DFT results

Q: What does optB88-vdW give for ordered Hf0.5Ti0.5SeTe [P3m1, trigonal]?
A: The mean atomic volume is 27.2 Å3/atom.

Q: What does PET-MAD-S 1.6+D3(BJ) (machine-learned potential) give for YPdAs [F-43m, cubic]?
A: The mean atomic volume is 21.0 Å3/atom.